| Crystal | Space group | System | measured | Functional | Remark | Formation energy [eV per atom] |
|---|---|---|---|---|---|---|
| C1 K4 Pb1 S1 | R3m, rhombohedral | - | - | PBE+D3(BJ) | - | 0.01 |
| In1 N3 Sc2 | P-3m1, trigonal | - | - | PET-MAD-S 1.6 (machine-learned potential) | - | -1.46 |
| Ag1 F4 Na1 Ni1 | I4mm, tetragonal | - | - | vdW-DF-cx | doubtful: it includes the strain energy of another functional's geometry | -1.80 |
| As2 Ga1 Sb1 | P3m1, trigonal | - | - | PET-OMat-S (machine-learned potential) | doubtful: it includes the strain energy of another functional's geometry | 0.01 |
| Ge1 O2 | I41/amd, tetragonal | - | Ge1 O2 (phase not stated): formation enthalpy -536.8 kJ/mol (298 K) | PBE+D3(BJ) | - | -1.51 |
| Nb1 S5 Ta1 | I4mm, tetragonal | - | - | MACE-MPA-0 (machine-learned potential) | - | -0.46 |
| La2Rh2In | P4/mbm | - | - | PET-OMAD-S (machine-learned potential) | - | -0.71 |
| L11 CuPt | - | - | - | DFT (PBE) | - | -0.16 |
| Hf1 O6 Sr2 Zr1 | P4mm, tetragonal | - | - | vdW-DF-C09 | doubtful: it includes the strain energy of another functional's geometry | -3.66 |
| Pb2ZrHfO6 | R3m | - | - | SevenNet-0 (machine-learned potential) | - | -2.54 |
| In4Ga3As7 | R3m | R3m order with 29% unlike pairs | - | PET-OMAD-S+D3(BJ) (machine-learned potential) | - | -0.16 |
| Ga2 Se1 Te1 | P-6m2, hexagonal | - | - | PBEsol+D3 | doubtful: it includes the strain energy of another functional's geometry | -0.42 |
| Cd3HgSe3Te | P3m1 | - | - | PBEsol+D3(BJ) | - | -0.35 |
| Li2 Mo1 O6 Sn1 | R3, rhombohedral | - | - | AM05 | - | -1.86 |
| Cd1 Se1 Te2 Zn2 | P3m1, trigonal | - | - | DFT (PBEsol) | - | -0.42 |
| Cd2 S1 Se1 | Cm, monoclinic | Cm ordering, 50% unlike pairs | - | DFT (PBE) | - | -0.62 |